First-principles data

CoNi6Cu [P4/mmm], +0.8% uniaxial strain along [001]
functional: GGA-PBEsol
remark: doubtful
uniaxial stress, positive in tension: 1.493 GPa

ruthenium germanide RuGe [Pm-3m, no. 221], uniaxial ε_[001] = +2.4%, ε_⊥ = 0
functional: GGA-PBEsol
uniaxial stress, positive in tension: 9.599 GPa